Formula	Space group	Case	Functional	Result
kyawthuite (bismuth antimonate)	-	-	r2SCAN	c_V(298 K) 0.295 J/(g K)
NSeTa	R-3m	at T = 600 K	r2SCAN+rVV10	phonon frequency at which cumulative κ_lat reaches 50% of the total 72 cm-1; phonon frequency at which cumulative κ_lat reaches 90% of the total 157 cm-1